According to DFT (r2SCAN), VGe2 (I4/mmm) has a density of states within about 0.2 eV of the Fermi level of 0.408 states/eV per atom, a mean Fermi velocity of 5.188 10⁵ m/s, a Drude plasma energy (mean over directions) of 4.729 eV, a Drude plasma energy (in the basal plane) of 5.077 eV, a Drude plasma energy (along c) of 3.942 eV and a resistivity times mean free path, ρλ (mean over directions) of 12.79 10⁻¹⁶ Ω m².
According to r²SCAN+D3(BJ), Sn$_{2}$Cu$_{2}$Ca (C2/m, #12) (-0.5% uniaxial strain parallel to [001]) has a density of states within about 0.2 eV of the Fermi level of 0.350 states/eV per atom, an energy relative to the unstrained cell of 0.197 meV/atom and a uniaxial stress, positive in tension of -0.520 GPa.
According to LDA (VWN), IrMo$_{2}$Si$_{3}$ (P4/mmm, #123) has a density of states within about 0.2 eV of the Fermi level of 0.618 states/eV per atom.
According to DFT (PBEsol), Zn$_{2}$Si (Fm$\bar{3}$m, #225) ((001) biaxial strain, ε$_{∥}$ = +2%, ε$_{⊥}$ = 0) has a density of states within about 0.2 eV of the Fermi level of 0.223 states/eV per atom, a mean Fermi velocity of 10.05 10⁵ m/s, an energy relative to the unstrained cell of 6.511 meV/atom and a mean in-plane stress, positive in tension of 3.370 GPa.